tantalum arsenide Ta3As (space group I-4) by PET-MAD-S 1.6 (machine-learned potential) → arithmetic mean of the Voigt and Reuss shear moduli 77.22 GPa, Hill Young's modulus EH 204.0 GPa, C11 284.4 GPa, C12 144.7 GPa, C13 138.2 GPa, C33 299.6 GPa
lanthanum palladium silver germanide La2PdAgGe2 (space group P-6m2) by SevenNet-l3i5 (machine-learned potential) → arithmetic mean of the Voigt and Reuss shear moduli 27.40 GPa, Hill Young's modulus EH 73.03 GPa, C11 135.7 GPa, C12 79.18 GPa, C13 49.69 GPa, C33 74.64 GPa
intermetallic Ag5Sn (space group Cmmm) by MACE-MPA-0 (machine-learned potential) → arithmetic mean of the Voigt and Reuss shear moduli 17.95 GPa, Hill Young's modulus EH 49.54 GPa, ν (Hill average) 0.380, polycrystalline P-wave velocity 3.104 km/s, speed of sound (shear waves, polycrystal) 1.368 km/s, Debye temperature derived from elastic moduli 172.3 K
magnesium zinc mercury telluride Mg2ZnHgTe4 (space group Pm) by PET-OMAD-S+D3(BJ) (machine-learned potential) → arithmetic mean of the Voigt and Reuss shear moduli 12.29 GPa, Hill Young's modulus EH 33.65 GPa, highest Γ-point phonon frequency of the simulation cell 280.7 cm-1, E_mix (ref. MgHgTe2 and MgZnTe2, both Pmn21) 1.670 meV/atom, ν (Hill average) 0.369, polycrystalline P-wave velocity 3.278 km/s
HfCu2SeS2 (space group P21/m) by PET-MAD-S 1.6 (machine-learned potential) → arithmetic mean of the Voigt and Reuss shear moduli 24.08 GPa, Hill Young's modulus EH 62.45 GPa, highest Γ-point phonon frequency of the simulation cell 343.2 cm-1, E_mix (ref. Cu2HfS3 and Cu2HfSe3, both P21/m) 5.052 meV/atom, ν (Hill average) 0.297, polycrystalline P-wave velocity 3.684 km/s
HfTi5N5 (space group C2/m) by SevenNet-l3i5 (machine-learned potential) → arithmetic mean of the Voigt and Reuss shear moduli 120.4 GPa, Hill Young's modulus EH 308.8 GPa, ν (Hill average) 0.282
RbCsH2Br3Cl (space group C2) by HSE06 → arithmetic mean of the Voigt and Reuss shear moduli 4.44 GPa, Hill Young's modulus EH 11.55 GPa, E_mix (ref. CsRbH2Cl4 and CsRbH2Br4, both I422) -4.490 meV/atom, ν (Hill average) 0.301, polycrystalline P-wave velocity 2.246 km/s, speed of sound (shear waves, polycrystal) 1.198 km/s
Ni5PdTe6Se2 (space group R3m) by MACE-MPA-0 (machine-learned potential) → arithmetic mean of the Voigt and Reuss shear moduli 22.80 GPa, Hill Young's modulus EH 62.20 GPa, highest Γ-point phonon frequency of the simulation cell 221.5 cm-1, E_mix (ref. PdNi5Se8 and PdNi5Te8, both F-43m) 9.929 meV/atom, ν (Hill average) 0.364, polycrystalline P-wave velocity 3.821 km/s
Ba4Mg4Bi2SbAsH4 (space group Pm) by PET-OMAD-S (machine-learned potential) → arithmetic mean of the Voigt and Reuss shear moduli 20.23 GPa, Hill Young's modulus EH 49.56 GPa, highest Γ-point phonon frequency of the simulation cell 813.1 cm-1, E_mix (ref. Ba2Mg2BiSbH2 and Ba2Mg2BiAsH2, both P21/m) 1.778 meV/atom, ν (Hill average) 0.225, polycrystalline P-wave velocity 3.251 km/s
intermetallic MnVCo4Sn6 (space group Immm) by SevenNet-0 (machine-learned potential) → arithmetic mean of the Voigt and Reuss shear moduli 35.97 GPa, Hill Young's modulus EH 98.75 GPa, highest Γ-point phonon frequency of the simulation cell 247.5 cm-1, E_mix (ref. MnCo2Sn3 and VCo2Sn3, both Cmmm) -2.200 meV/atom, ν (Hill average) 0.373, polycrystalline P-wave velocity 4.690 km/s
intermetallic CaPtPdGa2 (space group P4/nmm) by PET-OMAD-S (machine-learned potential) → arithmetic mean of the Voigt and Reuss shear moduli 19.61 GPa, Hill Young's modulus EH 55.23 GPa, C11 118.5 GPa, C12 77.15 GPa, C13 100.7 GPa, C33 137.8 GPa
intermetallic CoNi2 (space group I41/amd) by MEAM (force field) → arithmetic mean of the Voigt and Reuss shear moduli 92.35 GPa, Hill Young's modulus EH 239.7 GPa, C11 276.5 GPa, C12 158.9 GPa, C13 157.4 GPa, C33 276.5 GPa
lithium zinc nitride Li4ZnN2 (space group R-3m) by PET-OMAD-S+D3(BJ) (machine-learned potential) → arithmetic mean of the Voigt and Reuss shear moduli 54.55 GPa, Hill Young's modulus EH 132.8 GPa, C11 150.0 GPa, C12 30.81 GPa, C13 28.27 GPa, C33 244.5 GPa
Cr2Ir3Rh9Pd2 (space group Fmm2) by PET-OMat-S (machine-learned potential) → arithmetic mean of the Voigt and Reuss shear moduli 136.1 GPa, Hill Young's modulus EH 342.9 GPa, highest Γ-point phonon frequency of the simulation cell 250.6 cm-1, E_mix (ref. CrRh6Pd and CrIr6Pd, both P4/mmm) -7.370 meV/atom, ν (Hill average) 0.260, polycrystalline P-wave velocity 5.572 km/s
intermetallic Co2AgCu (space group I4/mmm) by MACE-MPA-0 (machine-learned potential) → arithmetic mean of the Voigt and Reuss shear moduli 47.97 GPa, Hill Young's modulus EH 129.8 GPa, C11 189.7 GPa, C12 162.8 GPa, C13 108.4 GPa, C33 189.5 GPa
lanthanum bismuth selenide La3BiSe2 (space group P-3m1) by SevenNet-l3i5 (machine-learned potential) → arithmetic mean of the Voigt and Reuss shear moduli 25.23 GPa, Hill Young's modulus EH 66.57 GPa, C11 92.41 GPa, C12 36.99 GPa, C13 53.64 GPa, C33 80.19 GPa